First-principles data

According to DFT (PBEsol), Sc₃SiN (space group P4/mbm, #127) has a compression modulus of 126 GPa.

At the DFT (PBEsol) level, La6Mn2InGaS14 (space group P3) (remark: not the ground state) shows a compression modulus of 56 GPa.

At the DFT (PBEsol) level, Ge₅C₃ (space group I4̄2m, #121) shows a compression modulus of 141 GPa.

According to r2SCAN meta-GGA, Ba2Ge2As3P (space group C2) has a compression modulus of 46 GPa.

At the PET-OMat-S+D3(BJ) (machine-learned potential) level, Hf₄TeS₃H₄Br₄ (space group R3m, #160) shows a compression modulus of 43 GPa.

At the r2SCAN meta-GGA level, MgAlGaSe₂Te₂ (space group C2, #5) shows a compression modulus of 34 GPa.

According to MACE-MPA-0+D3(BJ) (machine-learned potential), ZnAl4As4Se (space group R3m) has a compression modulus of 84 GPa.

According to PET-OMAD-S (machine-learned potential), CuS (space group F4̄3m, #216) has a compression modulus of 93 GPa.

At the DFT (PBEsol) level, Ti₂TaNi (space group P4/mmm, #123) (remark: doubtful: it relaxed to a cell whose proportions differ from the given one's by over 8%) shows a compression modulus of 162 GPa.

According to DFT (PBEsol), LaAuGa₂Al₄ (space group P4/mmm, #123) has a compression modulus of 90 GPa.

According to SevenNet-l3i5 (machine-learned potential), MgHg₂Se₃ (space group Imm2, #44) has a compression modulus of 42 GPa.

At the DFT (PBEsol) level, LaY₂AlO₆ (space group R3, #146) shows a compression modulus of 150 GPa.